Computed values

According to r²SCAN, Sc6Ru7Ga16 [Fm-3m, #225] has a theoretical band gap of 0.00 eV.
According to r²SCAN+U, the (10-1) surface of Ga2V4O9 [C2/c] has an adsorption energy for NH3 bound to a cationic metal or metalloid centre of -1.40 eV.
According to TASK, thortveitite (Sc2Si2O7) [C2/m] has a theoretical difference between the minimum direct gap and the fundamental gap with the TASK functional of 0.16 eV.
At the DD-r²SCANH with spin-orbit coupling level, sulvanite Cu3NbTe4 [P-43m] shows a theoretical band gap of 1.50 eV.
At the r²SCAN level, Nb15MoB16 [Cmm2, #35] shows an E_f of -0.83 eV/atom.
At the r²SCAN, quasi-harmonic to first order level, lanthanum zirconate pyrochlore shows an average linear CTE at room temperature (r2SCAN) of 9.7 ppm/K, an average linear thermal expansion coefficient from 300 to 1000 K calculated with r2SCAN of 10.8 ppm/K, a Grüneisen γ (300 K, r²SCAN) of 2.08 and a (∂P/∂T)_V at room temperature (r2SCAN) of 4.85 MPa/K. When La2Zr2O7 (Fd-3m) is measured, the linear thermal expansion coefficient is 9.1 10⁻⁶/K (pyrochlore, 303 to 1273 K).
According to r²SCAN, a Co3Ir(211) slab [Pm-3m, #221] has a vacuum work function of 4.74 eV.
At the GGA-PBEsol level, a Sc2TiPt3(103) slab [P4/mmm, #123] shows a specific surface energy of 1.42 J m-2.
At the r²SCAN level, 6H-perovskite Ba3NiIr2O9 shows a first-step weight loss due to O2 release of 0.5 %.
At the r²SCAN+rVV10 level, a LaIr3Ge2(11-21) slab [P6/mmm, #191] shows a specific surface energy of 1.71 J m-2.
According to r²SCAN, a LaAuS2(110) slab [Pbcm, #57] has a specific surface energy of 0.45 J m-2.
At the r²SCAN level, Gd3AlO [Pm-3m, #221] shows a shear modulus of elasticity of 50 GPa and a Young's modulus of elasticity of 126 GPa.
According to r²SCAN, K2Ca6Si4O15 [P2/c, #13] has a density of 3.17 g cm⁻³, a ΔE vs. competing phases of -5 meV/atom and an atomization energy per atom of 5.95 eV/atom.
At the r²SCAN+rVV10 level, the (101) surface of lead orthogermanate (Pb2GeO4) [P4_2/mbc, #135] (remark: perhaps lowered by a distortion) shows a specific surface energy of 0.60 J m-2.
According to r²SCAN+U, the neutral oxygen vacancy (V_O) in NiPtO2 [R-3m, #166] has a total magnetic moment difference (cell with one vacancy minus perfect cell) of 0.17 μ_B.
According to the study of doping limits (r²SCAN, against HSE06's band edges), CuGa3As2Te2 [P-4m2, #115] has an n-type doping limit below the CBM of 0.24 eV, an E_F − E_V at the p-type doping limit of -0.38 eV and a higher of the two doping limits, each measured into the gap from its band edge of 0.24 eV.